{"compound": "reaction WO2Cl2(g) + CH3OH(g) → W(s) + CO2(g) + 2 HCl(g) + H2O(g)", "method": "ωB97M-V with measured sublimation enthalpies", "remark": "this method missed its lab check", "ΔH(298 K) of reaction [eV]": 0.38}